1. GeSi3 (R3m), (0001) in-plane biaxial strain of -1%: HSE03 calculated smallest direct gap 1.800 eV